{"compound": "interstitial C near the interface of nitrided SiO2 on 4H-SiC(11-20)", "system": "0.9 Å into the 4H-SiC from interface 2, bonded to 1 C + 2 Si at charge +2, bonded to 4 Si at charge -2", "method": "TASK", "remark": "one site in one model; shallow levels aren't counted; the defect moves or rebonds away from this site", "q(E_F = E_VBM), 4H-SiC [e]": 1, "stable defect charge in the n-type limit (E_F = E_CBM) of 4H-SiC [e]": -2}